DFT results

amorphous HfO2 with 6.7 F atoms/nm², surface Hf atom (bonded to 2 O and 5 F; 1.9 Å below the adsorbate-free surface's top heavy atom) beside intact adsorbed HfCl4, coverage 0.84 × 10¹⁴ cm⁻² by r2SCAN ΔSCF on r2SCAN+rVV10 geometries (remark: its lab check passed, but had no case like this; one small patch, and a learned potential made the glass; the surface is metastable, as it has a lower form; a bond of the surface opens; less sure for a transition metal in a compound) → Hf 4f7/2 CLS relative to the substrate component 1.63 eV, initial-state contribution to the substrate-referenced hafnium 4f7/2 binding-energy shift 1.18 eV, final-state contribution to the Hf 4f7/2 core-level shift relative to the substrate peak 0.45 eV